Calculated properties

formula & case & theory & remark & band shift ΔE in cation layer 7 (defective minus pristine, Fermi levels aligned) [eV] & band shift ΔE in cation layer 8 (defective minus pristine, Fermi levels aligned) [eV] \\
\hline
polar Pca2_1 Hf$_{0.5}$Zr$_{0.5}$O$_{2}$(001) slab between the (110) faces of two tungsten electrodes shorted together & 8-cation-plane ordered-alloy film, bcc W electrodes strained to the film's in-plane lattice, abrupt monodomain model, P referenced to cubic fluorite, P pointing up (bottom to top), one O interstitial between cation planes 7 and 8 counted from the bottom, 1 per 79 Å², charge-neutral supercell, layers numbered from the interface P points away from & r2SCAN+rVV10 & not checked against measurements & 0.15 & -0.17 \\
a shorted capacitor of polar (Pca21) Hf0.5Zr0.5O2 (001) between Au(111) electrodes & 8 cation planes thick, ordered alloy, fcc Au strained to fit the film, abrupt single-domain model, polarization counted from cubic fluorite, polarized from bottom to top, with one O moved from the film's outermost layer into the electrode at the top interface, one per 79 Å², neutral cell, planes counted from the interface that the polarization points away from & r2SCAN+rVV10 & not checked against measurements; an electrode reconstructed; the defect may be spread over several sites & -0.35 & -0.29 \\
a shorted capacitor of wurtzite Al0.67Sc0.33N (0001) between Ru(0001) electrodes & 8 cation planes thick, ordered alloy with zigzag chains of the rarer cation, hcp Ru strained to fit the film, abrupt single-domain model, polarized from bottom to top, with one N moved from the film's outermost layer into the electrode at the top interface, one per 83 Å², neutral cell, planes counted from the interface that the polarization points away from & r2SCAN+rVV10 & not checked against measurements & -0.27 & -0.27 \\